Calculated properties

According to r2SCAN meta-GGA, Ta6W5Al (space group C2/m) has a lattice parameter a of 7.899 Å, a b of 13.73 Å and a c of 4.549 Å.
At the PET-OMat-S (machine-learned potential) level, a barium-for-strontium substitution in Sr2Ca3LaTe6 (space group #12) (1 out of 6) shows a substitution energy E_sub of 0.05 eV.
At the HISS+SOC level, a (100)-oriented surface of Y4Ga2O (space group #139) (4.5 Å thick layer) shows a calculated band gap of 0.16 eV.
According to DFT (PBEsol), La4Al3Ga (space group #12) has a K_0 of 57 GPa.
At the HSE06 hybrid DFT level, the (11-20) surface of FeCo7 (space group P-6m2) (6.1 Å film) shows a work function Φ of 4.19 eV.
At the DFT (PBEsol) level, Ti2Cu3Si (space group #194) shows a cell volume per atom of 13.0 Å^3/atom.
At the DFT (PBEsol) level, BaCaCdSb2 (space group #36) shows a formation energy of -0.90 eV/atom.
According to DFT (PBEsol), a (101)-oriented surface of VMo4GeSi2 (space group #140) (4.3 Å thick layer) has a work function Φ of 4.48 eV.
At the r²SCAN-L level, BaIr2BAs (space group #107) shows a D(E) averaged from about 0.4 eV below to about 0.4 eV above E_F of 0.349 states/eV per atom.
At the DFT (PBEsol) level, a (11-20)-oriented surface of CaZnGe (space group #194) (6.4 Å thick layer) shows a work function Φ of 4.13 eV.
According to HSE06 hybrid DFT, the (110) surface of Y2CuGa (space group P4/mmm) (9.7 Å film) (remark: doubtful: it includes the strain energy of another functional's geometry) has a surface energy σ of 1.11 J m⁻².
At the DFT (PBEsol) level, a platinum-for-copper substitution in SrCu2O4 (space group #88) (1 out of 8) shows a substitution energy E_sub of 0.11 eV.
At the WC level, MgFeNi2C (space group #123) shows a magnetic moment per atom of 0.03 μ_B/atom.
According to MN15, Sn4S7O (space group R3m) has a calculated band gap of 3.19 eV.
According to HSE06 hybrid DFT, CdHgS2 (space group I-42d) has a calculated widest DOS gap near the Fermi level E_F of 1.236 eV and a calculated HOMO-LUMO gap of 1.236 eV.
At the HSE06 hybrid DFT level, a (11-20)-oriented surface of SrBeAsH (space group #156) (7.9 Å thick layer) shows a calculated smallest valence-to-conduction band gap at the same k-point of 2.365 eV.
According to HSE12s, Zr4Mo4CN7 (space group #6) has a D(E) averaged from about 0.4 eV below to about 0.4 eV above E_F of 0.317 states/eV per atom.
At the HSE06 hybrid DFT level, a (100) film of RhAs (about 11 Å thick) shows a work function Φ of 5.05 eV.
According to PBE0, Cu2CdGeTe4 (space group I-42m) (remark: doubtful) has a calculated widest DOS gap near the Fermi level E_F of 1.228 eV.
According to DFT-LDA, a (010)-oriented surface of YScIn2N4 (space group #11) (8.3 Å thick layer) (remark: doubtful: the gap is so narrow that the bands may be crossed or inverted) has a calculated smallest valence-to-conduction band gap at the same k-point of 0.105 eV.
At the vdW-DF-cx level, neutral antisite chromium on the scandium sublattice in Sc2IrCrO8 (space group #65) (24-atom supercell) shows a D(E) averaged from about 0.4 eV below to about 0.4 eV above E_F of 0.540 states/eV per atom, a spin polarization P close to the Fermi level of 25.63 %, a net spin magnetisation per cell of 3.87 μ_B and a largest atomic spin magnetic moment of 1.814 μ_B.
According to MACE-MPA-0 (machine-learned potential), Mg2ScZn (space group #139) has a cell volume per atom of 20.6 Å^3/atom.
At the HSE06 hybrid DFT level, the (100) surface of KGeF3 (space group P21/m) (13.5 Å film) shows a surface energy σ of 0.14 J m⁻².
According to HSE06 hybrid DFT, a (11-20)-oriented surface of Be2Hf (space group #191) (3.8 Å thick layer) (remark: doubtful: it includes the strain energy of another functional's geometry) has a surface energy σ of 2.58 J m⁻².
According to HSE06 hybrid DFT, a neutral barium vacancy in BaPd3Ga2 (space group #191) (36-atom supercell) has a D(E) averaged from about 0.4 eV below to about 0.4 eV above E_F of 0.245 states/eV per atom.
At the DFT-LDA level, N substituting for O in a sheet of SnO (25% N) shows a D(E) averaged from about 0.4 eV below to about 0.4 eV above E_F of 0.428 states/eV per atom.
At the r²SCAN+D3(BJ) level, SiSbS3 (space group #148) (remark: doubtful) shows an index of refraction at 589 nm of 3.897.
At the Stillinger-Weber (force field) level, a (11-20)-oriented surface of CdHg3Te4 (space group #160) (11.5 Å thick layer) shows a surface energy σ of 0.46 J m⁻².
According to r2SCAN meta-GGA, a neutral Hf-on-Co antisite in HfCoP (space group Pnma) (24-atom cell) has a mean outward displacement of first-shell atoms from the defect site of 0.074 Å and a largest displacement magnitude among host-lattice atoms of 0.195 Å.
At the HISS level, the (100) surface of Rb2AgVSe4 (space group Fddd) (7.4 Å film) shows a magnetic moment per atom of 0.10 μ_B/atom.
At the DFT (PBEsol) level, an indium-for-cadmium substitution in Ra2CdBi2 (space group #15) (1 out of 6) shows a substitution energy E_sub of 0.34 eV.
According to BLYP, La2Ir4InGa3 (space group #115) has a D(E) averaged from about 0.4 eV below to about 0.4 eV above E_F of 0.522 states/eV per atom, a shear modulus (VRH average) of 20.22 GPa, a polycrystalline Young's modulus (Hill) of 57.15 GPa, an elastic stiffness coefficient c11 of 150.2 GPa, an elastic stiffness coefficient c12 of 81.27 GPa and an elastic stiffness coefficient c13 of 92.84 GPa.